Simulation summary

| Formula | Space group | Method | Theoretical band gap [eV] |
|---|---|---|---|
| orthorhombic B₃N₂P | Imm2 | PBE+D3(BJ) | 0.55 |